Simulation summary

AlMgNbOs (F-43m) was studied in DFT (LDA), where its calculated direct band gap equals 1.001 eV. Cd3Mg3S2Te4 (P3m1) was studied in DFT-PBEsol, where its B0 equals 43 GPa.